Simulation summary

ZrN in Fm$\bar{3}$m, interstitial P (P$_{i}$), P takes a site of N and pushes that atom out, under 1 bar of P2, if no compound forms / r²SCAN (remark: not checked against measurements) / base-10 logarithm of the solid solubility of phosphorus at 100 °C in atoms per matrix atom -69.1 / base-10 logarithm of the solid solubility of phosphorus at 400 °C in atoms per matrix atom -40.3 / base-10 logarithm of the solid solubility of phosphorus at 800 °C in atoms per matrix atom -26.9
TiAl3 in I4/mmm, interstitial P, under 1 bar each of PH3 and H2, if no compound forms / PBEsol on rescaled r²SCAN geometries (remark: not checked against measurements) / base-10 logarithm of the solid solubility of phosphorus at 100 °C in atoms per matrix atom -16.2 / base-10 logarithm of the solid solubility of phosphorus at 400 °C in atoms per matrix atom -8.8 / base-10 logarithm of the solid solubility of phosphorus at 800 °C in atoms per matrix atom -5.2
IrSi in Pnma, interstitial P (P$_{i}$), P takes a site of Si and pushes that atom out, under 1 bar each of PH3 and H2, if no compound forms / r²SCAN (remark: not checked against measurements; the lowest interstitial has a host atom off its site, which may take a high barrier to reach; in the undisturbed crystal it would dissolve less, bind to vacancies more strongly and perhaps move faster) / base-10 logarithm of the solid solubility of phosphorus at 100 °C in atoms per matrix atom -25.2 / base-10 logarithm of the solid solubility of phosphorus at 400 °C in atoms per matrix atom -13.6 / base-10 logarithm of the solid solubility of phosphorus at 800 °C in atoms per matrix atom -8.0
Pd in Fm$\bar{3}$m, interstitial P (P$_{i}$), under 1 bar each of PH3 and H2, if no compound forms / RPBE on rescaled r²SCAN geometries (remark: not checked against measurements; run without spin, though r2SCAN would give the crystal moments; beyond the dilute limit, so only a formal value) / base-10 logarithm of the solid solubility of phosphorus at 100 °C in atoms per matrix atom 15.4 / base-10 logarithm of the solid solubility of phosphorus at 400 °C in atoms per matrix atom 8.7 / base-10 logarithm of the solid solubility of phosphorus at 800 °C in atoms per matrix atom 5.8
IrO$_2$ in P4$_2$/mnm, interstitial P (P$_{i}$), under 1 bar of P2, if no compound forms / r²SCAN (remark: not checked against measurements) / base-10 logarithm of the solid solubility of phosphorus at 100 °C in atoms per matrix atom -15.9 / base-10 logarithm of the solid solubility of phosphorus at 400 °C in atoms per matrix atom -11.2 / base-10 logarithm of the solid solubility of phosphorus at 800 °C in atoms per matrix atom -9.0
TiSi$_2$ in Cmcm, interstitial P (P$_{i}$), P takes a site of Si and pushes that atom out, under 1 bar of P2, if no compound forms / PBEsol on rescaled r²SCAN geometries (remark: not checked against measurements; the lowest interstitial has a host atom off its site, which may take a high barrier to reach; in the undisturbed crystal it would dissolve less, bind to vacancies more strongly and perhaps move faster) / base-10 logarithm of the solid solubility of phosphorus at 100 °C in atoms per matrix atom -48.3 / base-10 logarithm of the solid solubility of phosphorus at 400 °C in atoms per matrix atom -28.8 / base-10 logarithm of the solid solubility of phosphorus at 800 °C in atoms per matrix atom -19.6
TaN in P$\bar{6}$2m, interstitial P (P$_{i}$), P takes a site of N and pushes that atom out, under 1 bar of P2, if no compound forms / r²SCAN (remark: not checked against measurements; the small cell strains the interstitial, raising its energy) / base-10 logarithm of the solid solubility of phosphorus at 100 °C in atoms per matrix atom -57.5 / base-10 logarithm of the solid solubility of phosphorus at 400 °C in atoms per matrix atom -34.1 / base-10 logarithm of the solid solubility of phosphorus at 800 °C in atoms per matrix atom -23.1